First-principles data

According to TM, a Sb substitutional (Sb(Ag)) in 2H-Ag (dopant: Sb, 5.56%) has a DOS within ~0.4 eV of EF of 0.290 states/eV per atom. According to hybrid DFT (HSE06), Zn substituting for Al in Sr3Al2Ge4 (C2/m) (1 in 6) has a computed occupied-unoccupied gap of 0.000 eV. According to PBEsol+DMFT, a neutral Ti vacancy in TiNi7 (Fm-3m) (32-atom cell) has a max. long-lived d moment (PM state) of 0.242 Bohr magnetons and a largest instantaneous d-shell magnetic moment of 1.617 Bohr magnetons. According to DFT (PBEsol), Ba2In2O5 (barium indium oxide) (P4/mmm) has a bulk elastic modulus of 105 GPa. At the DFT (r2SCAN) level, a (100) surface slab of GeSbTa (~7 Å thick, indexed on the ordered crystal's axes, outermost Ta replaced by Nb) shows an E_vac − EF of 4.29 eV. According to DFT (r2SCAN), Ag2AuBi2FrK2 (C2/m) (remark: doubtful) has a hole effective mass (harmonic mean over directions) of 0.427 m0. At the DFT (PBEsol) level, the neutral Sb vacancy (V(Sb)) (site 1 of 6) in ordered In0.125Ga0.875As0.25Sb0.75 (P1) (32-atom supercell, referenced to the pure elements) shows a ΔEf of 2.54 eV. At the DFT (PBEsol) level, the (010) surface of intermetallic Ti3AuAl2 (Cmmm) (film thickness 11.7 Å) shows a surface energy σ of 1.97 J m-2. According to PBEsol+DMFT, the (001) surface of NiBi2O6 (nickel bismuth oxide) (P42/mnm) (film thickness 4.9 Å) has a max. long-lived d moment (PM state) of 0.134 Bohr magnetons, a largest instantaneous d-shell magnetic moment of 1.202 Bohr magnetons and a quasiparticle mass enhancement factor m*/mb of 1.072. At the DFT (LDA) level, the (010) surface of MgCdSSe (Pm) (18.7 Å film) (remark: doubtful: it includes the strain energy of another functional's geometry) shows a surface energy σ of 0.55 J m-2. According to DFT (r2SCAN), MgHfSb (magnesium hafnium antimonide) (Fmmm) has a DOS within ~0.4 eV of EF of 0.421 states/eV per atom, an arithmetic mean of the Voigt and Reuss shear moduli of 41.76 GPa, a polycrystalline Young's modulus (Hill) of 105.7 GPa, a Poisson's ratio νH in the Hill approximation of 0.266, a longitudinal wave speed cL in a polycrystal of 4.092 km s⁻¹ and a shear sound speed (polycrystalline) of 2.311 km s⁻¹. At the PET-OMat-S (machine-learned potential) level, intermetallic Yb2AgAuIn4 (Amm2) shows a V/N of 23.1 A^3/atom. At the HSEsol+SOC level, the (101) surface of MgTaN2 (magnesium tantalum nitride) (I41/amd) (film thickness 3.8 Å) shows a CBM depth below vacuum of 2.83 eV. At the vdW-DF2 level, the neutral As vacancy (V(As)) (site 3 of 4) in As2GaIn2Sb (Pmm2) (24-atom supercell, referenced to the pure elements) (remark: doubtful: it includes the strain energy of another functional's geometry) shows a ΔEf of 0.88 eV. According to DFT (r2SCAN), a Cl dopant on a Se site (Cl(Se)) in a sheet of PtSe2 (platinum selenide) (dopant: Cl, 12.5%) (remark: doubtful) has an E_vac − EF of 4.81 eV. According to DFT (PBEsol), the neutral In vacancy (V(In)) in a sheet of InSe2 (indium selenide) (simulation box of 24 atoms) has a computed largest Eg near the Fermi energy of 0.391 eV and a computed occupied-unoccupied gap of 0.000 eV.